W-site Pt in amorphous W50Si20N30, site-averaged by r2SCAN (remark: not checked against measurements; a learned potential made the glass; sites were chosen for an easy hop of the host's atom) => barrier to hop into a neighbouring W vacancy 0.60 eV